First-principles data

r²SCAN predicts that an O atom (bonded to 1 In, 1 Ga and 1 Zn; 3.76 Å from the defect) at an O vacancy (charge +2; the missing O was bonded to 1 Ga and 3 Zn; nearest metals Zn at 2.1 Å, Zn at 2.1 Å, Ga at 2.1 Å, Zn at 2.3 Å and Ga at 3.1 Å) in InGaZnO₄ in the amorphous state (remark: such values missed their lab check; a learned potential made the glass) has a nuclear quadrupole coupling constant C_Q of ¹⁷O of -3.94 MHz and an electric-field-gradient (EFG) asymmetry η of 0.81.